Computed values

1. TaNbAs2O10 [Amm2], on the lattice of TaNbV2O10: HISS theoretical smallest direct gap 5.629 eV
2. MgHfN2 [Pnma]: r2SCAN density 7.377 g/cm³, mean distance to the nearest neighbour 2.091 Å, lattice constant a 6.368 Å, lattice constant b 4.418 Å, lattice constant c 7.386 Å, mean distance from the Hf site to its 5 nearest neighbours 2.137 Å
3. BaCaZnSb2 [Cmc21]: PBEsol (remark: without LO-TO splitting) highest zone-center phonon frequency 227 cm⁻¹
4. K2HfCl4Br2 [I4/m], on the lattice of Rb2HfCl4Br2: PBEsol static dielectric constant 8.5
5. CdHg3ZnS5 [R3m]: r2SCAN formation energy -0.48 eV per atom
6. PbS2 [Pnnm]: vdW-DF2 lowest optical phonon at the zone centre (negative if imaginary) 25.81 cm⁻¹
7. LaAl2Si2 [P-3m1], +3% biaxial strain in the (0001) plane: r2SCAN+rVV10 volume 22.4 Å³ per atom
8. BaGaAs [P3m1]: r2SCAN (remark: without LO-TO splitting) highest zone-center phonon frequency 174 cm⁻¹
9. Cu6SnWSe4S4 [Imm2]: PBEsol formation energy -0.35 eV per atom
10. LiVTe2 [P63/mmc]: r2SCAN formation energy -0.60 eV per atom
11. LuScNb2O8 [Cm]: MACE-MPA-0 (machine-learned potential) formation energy -3.22 eV per atom
12. LiNbO3-type ZnTiO3, -1.5% uniaxial strain along [0001]: rigid-ion Morse (force field) energy relative to the unstrained cell 2.109 meV/atom, uniaxial stress, positive in tension -4.451 GPa
13. HfNbTi2C4 [Cmmm]: r2SCAN formation energy -0.98 eV per atom
14. TiSi2C3 [P3m1]: PET-OMAD-S (machine-learned potential) formation energy -0.13 eV per atom
15. CuO2F6 [P-1], at 1 GPa: rVV10 (remark: without LO-TO splitting) highest zone-center phonon frequency 1680 cm⁻¹
16. ordered Sn0.5Ge2.5C [Cmm2], at 8 GPa: PBEsol (remark: without LO-TO splitting) highest zone-center phonon frequency 667 cm⁻¹
17. MgLaAg2Hg2 [P-3m1]: HSE06 (remark: without LO-TO splitting) highest zone-center phonon frequency 185 cm⁻¹
18. ZnC4H4SeS3 [P1]: r2SCAN mean electronic relative permittivity 3.657, long-wavelength refractive index (mean over directions) 1.912
19. Ru2AgCu5 [P4/mmm]: LDA (remark: doubtful: it includes the strain energy of another functional's geometry) formation energy 0.31 eV per atom
20. CsAuSe2O8 [P-1]: PBEsol bulk modulus 10 GPa
21. Y2SSe2 [Immm], +1.5% biaxial strain in the (100) plane: PET-OMAD-S (machine-learned potential) volume 27.4 Å³ per atom
22. Ba2ZrPbO6 [Fm-3m], +0.5% uniaxial strain along [111]: r2SCAN static dielectric constant 37.7
23. LiIn2AsTe2 [I-4m2]: PET-OMAD-S (machine-learned potential) volume 30.8 Å³ per atom
24. ordered In0.5Ga0.5P [Cmmm], at 1.5 GPa: r2SCAN+D3(BJ) mean electronic relative permittivity 8.806, long-wavelength refractive index (mean over directions) 2.967